According to PBEsol+DMFT at 600 K with a fixed double counting, paramagnetic, NaMnC (P4/nmm) (double counting: fixed, bands: pbesol, kelvin: 600) has a paramagnet's gap by DMFT of 0.0 eV, a mass enhancement by DMFT of 3.06, an electronic heat capacity coefficient γ by DMFT, per formula unit of 29.1 mJ/(mol K²), a paramagnet's largest lasting local moment along one axis by DMFT of 1.25 μB and a largest instantaneous local moment along one axis by DMFT of 2.27 μB.